Computed values

Crystal; Symmetry; Case; Functional; Remark; Result
tetragonal intermetallic Co4NiAu; P4/mmm, no. 123; -; r2SCAN-L; -; "density of states within about 0.2 eV of the Fermi energy 0.976 states/eV per atom; spin polarization P close to the Fermi level -69.90 %; maximum spin magnetic moment on a single atom 1.761 μ_B"
orthorhombic intermetallic MgTaPt2; Pmm2, no. 25; -; PET-OMAD-S (machine-learned potential); -; "Voigt–Reuss–Hill shear modulus 77.76 GPa; VRH Young's modulus 205.3 GPa; Hill-averaged Poisson ratio 0.320; longitudinal sound velocity v_l (polycrystalline) 4.340 km/s; isotropic aggregate V_S 2.233 km/s; θ_D from elastic constants 296.4 K"
ZnSn; C2/m; -; DFT-PBEsol; -; ⟨d⟩ from the Zn site to its 12 NNs 3.178 Å
tetragonal ordered K0.5Na0.5MgBi; P4mm, no. 99; -; PET-MAD-S 1.6 (machine-learned potential); without LO-TO splitting; highest Γ-point phonon frequency 255 cm-1
tetragonal intermetallic Fe2RuAl3; P4/mmm, no. 123; -; DFT-r2SCAN; doubtful: it relaxed to a cell whose proportions differ from the given one's by over 8%; atomic volume 13 Å³/atom
trigonal HfZr2S6 (hafnium zirconium sulfide); P-31m, no. 162; -; DD-r2SCANH+SOC; -; calculated band gap 1.9 eV
tetragonal intermetallic ScTaAu8; P4/m, no. 83; -; DFT-PBEsol; -; heat of formation -0.3 eV atom⁻¹
tetragonal ordered In0.5Al0.5P; P-4m2, no. 115; ε_biax = +1% in the (110) plane; DFT-r2SCAN; -; "cell length a 4.013 Å; c lattice constant 5.747 Å; volumetric mass density 3.657 g cm⁻³; mean nearest-neighbour (NN) spacing 2.433 Å; minimum distance from Al to its nearest neighbors 2.395 Å; d_max from Al to its first coordination shell 2.395 Å"
orthorhombic Ge3N2O3; Cmcm, no. 63; -; MACE-MPA-0 (machine-learned potential); -; frequency of the lowest Γ-point optical mode (negative values denote imaginary frequencies) 52.02 cm-1
tetragonal intermetallic NbRu2Pt; P4/mmm, no. 123; -; PET-MAD-S 1.6 (machine-learned potential); -; "elastic stiffness constant C44 190.2 GPa; Hill-averaged Poisson ratio 0.255; longitudinal sound velocity v_l (polycrystalline) 5.691 km/s; isotropic aggregate V_S 3.265 km/s; θ_D from elastic constants 440.2 K"
Mg2SiTe4; I-42m; -; DFT-PBEsol; without LO-TO splitting; highest Γ-point phonon frequency 367 cm-1
Pb3ZnS2Se2; R3m; on the lattice of Pb3CdS2Se2; DFT-r2SCAN; without LO-TO splitting; highest Γ-point phonon frequency 233 cm-1
tetragonal zinc telluride (ZnTe); P42/mnm, no. 136; -; DFT-PBEsol; doubtful: two programs disagree under PBEsol; frequency of the lowest Γ-point optical mode (negative values denote imaginary frequencies) 11.39 cm-1
tetragonal intermetallic Ni7Al; I4/mmm, no. 139; -; DFT-r2SCAN; -; net magnetization 0.5 Bohr magnetons per atom
monoclinic CsKWO2F4; Cm, no. 8; -; RS-DDH; -; calculated band gap 6.8 eV
L12 Pt3Ag; -; ε = +1.6% along [001], all other strain components zero; DFT-PBEsol; without LO-TO splitting; highest Γ-point phonon frequency 199 cm-1